DFT (r2SCAN) gives the orthorhombic Sn2InPd2RhY3 (010) surface (Amm2) (thickness t = 13.3 Å) (remark: doubtful) a density of states N(E) averaged over approximately E_F ± 0.2 eV of 0.380 states/eV per atom.
DFT (PBEsol) predicts that a (110) slab of cubic TiRuRhIn intermetallic (F-43m) (thickness t = 4.4 Å) has a density of states N(E) averaged over approximately E_F ± 0.2 eV of 0.775 states/eV per atom.
DFT (r2SCAN) gives a (101) slab of tetragonal Mg3PtAu2 intermetallic (P4/mmm) (thickness t = 9.1 Å) a density of states N(E) averaged over approximately E_F ± 0.2 eV of 0.336 states/eV per atom.
rVV10 gives a (001)-oriented film of nickel copper telluride NiCuTe (film thickness ~12 Å, plane indexed on the ordered lattice) a density of states N(E) averaged over approximately E_F ± 0.2 eV of 0.645 states/eV per atom.
DFT (PBEsol) predicts that a (010) slab of monoclinic MoIr5 intermetallic (C2/m) (thickness t = 3.8 Å) has a density of states N(E) averaged over approximately E_F ± 0.2 eV of 1.360 states/eV per atom.
DFT (r2SCAN) predicts that a (100) slab of orthorhombic Pd3Au3Cu2 intermetallic (Immm) (thickness t = 3.9 Å) has a density of states N(E) averaged over approximately E_F ± 0.2 eV of 0.543 states/eV per atom.
BEEF-vdW gives a (10-10) slab of hexagonal Ti5In intermetallic (P-62m) (thickness t = 17.5 Å) a density of states N(E) averaged over approximately E_F ± 0.2 eV of 1.326 states/eV per atom.
DFT (r2SCAN) gives tetragonal zirconium titanium silicide ZrTiSi (I4/mmm) a density of states N(E) averaged over approximately E_F ± 0.2 eV of 0.904 states/eV per atom.
rev-vdW-DF2 gives the CrB-type YGe (110) surface (thickness t = 15.8 Å) a density of states N(E) averaged over approximately E_F ± 0.2 eV of 0.679 states/eV per atom.
DFT (r2SCAN) predicts that a (110) slab of cubic NbMo3 intermetallic (Fm-3m) (thickness t = 6.7 Å) has a density of states N(E) averaged over approximately E_F ± 0.2 eV of 1.097 states/eV per atom.
r²SCAN+D3(BJ)-ATM+SOC predicts that a nanosheet of monoclinic tantalum molybdenum selenide TaMoSe4 (Pm) (3L) has a density of states N(E) averaged over approximately E_F ± 0.2 eV of 0.486 states/eV per atom.
BLYP gives MgLa3Y2 (P4/mmm) a density of states N(E) averaged over approximately E_F ± 0.2 eV of 1.378 states/eV per atom.